| formula | space group | method | Hill-averaged shear modulus G<sub>H</sub> [GPa] | Young's modulus (Voigt–Reuss–Hill average) [GPa] | Poisson's ratio (Hill) | longitudinal sound velocity v<sub>l</sub> (polycrystalline) [km/s] | S-wave velocity of the polycrystalline material [km/s] | Θ<sub>D</sub> (elastic) [K] |
|---|---|---|---|---|---|---|---|---|
| Li5AlO4 | P2/m | SevenNet-l3i5 (machine-learned potential) | 66.58 | 164.9 | 0.238 | 8.675 | 5.086 | 835.6 |